[DFT-PBEsol] nickel monoaluminide (NiAl) (#221), Ag randomly substituted for Al, 2.8 per 100 lattice sites, or 6% of the Al sites: typical nearest-neighbour Ag–Ag separation = 4.54 Å, typical distance d(Ag–Al) to the closest Al atom = 2.78 Å, typical distance d(Ag–Ni) to the closest Ni atom = 2.57 Å, typical nearest-neighbour Al–Al separation = 2.84 Å, typical distance d(Al–Ni) to the closest Ni atom = 2.45 Å, typical nearest-neighbour Ni–Ni separation = 2.78 Å
[DFT-PBEsol] aluminum (Al) (#225), Ag randomly substituted for Al, 2.9 per 100 lattice sites: typical nearest-neighbour Ag–Ag separation = 4.42 Å, typical distance d(Ag–Al) to the closest Al atom = 2.83 Å, typical nearest-neighbour Al–Al separation = 2.83 Å